Calculated properties

LAK on r2SCAN geometries gives an O atom (bonded to 1 In, 1 Ga and 2 Zn; 3.40 Å from the defect) at interstitial H (charge +1; as a hydroxyl; nearest metals Zn at 2.3 Å, Zn at 2.3 Å, Zn at 2.6 Å, Zn at 2.6 Å and In at 2.8 Å) in a-InGaZnO4 (remark: such values missed their lab check; a learned potential made the glass) a ¹⁷O quadrupole coupling constant (C_Q) of 1.88 MHz.